We ran r2SCAN+D3(BJ)+SOC on Sc3Hf2ZrP6 (C2/m) (remark: doubtful: it includes the strain energy of another functional's geometry) and found that its mixing energy relative to ScHfP2 and ScZrP2 in the R-3m structure is -0.19 meV/atom.

We ran hybrid DFT (HSE06) on Ba2AuAs (R-3m) (on the lattice of Ba2AuP) and found that its calculated band-gap energy is 1.08 eV.

We ran MACE-MPA-0 (machine-learned potential) on Al4NP2As (Pm) and found that its V/N is 18.3 Å3/atom.

When CuSc3N2S2 (P-4m2) is calculated with DFT-PBEsol (remark: without LO-TO splitting), the highest Γ-point phonon frequency is 541 1/cm.

When VWAuPt (Pmmm) is calculated with DFT (r2SCAN) (remark: without LO-TO splitting), the highest Γ-point phonon frequency is 219 1/cm.

We ran PBEsol+DMFT on HfV2S4Se2 (P-3m1) (on the lattice of HfZr2S4Se2) and found that its largest long-lived d-shell local moment in the paramagnetic state is 1.265 μB, its largest instantaneous d-shell moment m_inst is 2.057 μB and its effective mass enhancement is 2.310.

We ran AFQMC on TeOF2 (P1) and found that its E_coh is 3.284 eV per atom.

When Sc3Zr (P4/mmm) is calculated with DFT-PBEsol, the E_f is 0.02 eV per atom.

When hexagonal Ga2S3 (P6_1) (+2% biaxial strain in the (0001) plane, other dimensions held) is calculated with r2SCAN+SOC, the calculated band-gap energy is 2.25 eV. As measured, unstrained Ga2S3 (α) has a band gap of 3.42 eV (77 K, transmission and reflectivity).

We ran optB88-vdW on Sc3Ru2Al (P4/mmm) and found that its V/N is 17.4 Å3/atom.

When Ge3TiO8 (Pmmm) is calculated with rigid-ion Morse (force field), the V/N is 9.7 Å3/atom.

We ran MACE-MPA-0 (machine-learned potential) on CaCdHf2O6 (Imm2) and found that its softest optical mode frequency at q = 0 (negative if unstable) is 60.17 1/cm.

When TaVAu6 (Cmmm) is calculated with HSEsol, the V/N is 16.7 Å3/atom.

We ran DFT (r2SCAN) on In2GaAlSb3As (P1) (+1% biaxial strain in the (001) plane) and found that its strain energy is 1.480 meV/atom and its average of the two in-plane principal stresses (tension taken as positive) is 0.775 GPa.

We ran TASK on Pb2SnZnS4 (Pm) and found that its effective mass of electrons is 0.57 m_0.

When L12 Ni3Fe (Pm-3m) (+1.2% biaxial strain in the (001) plane) is calculated with hybrid DFT (HSE06) (remark: without LO-TO splitting), the highest Γ-point phonon frequency is 300 1/cm.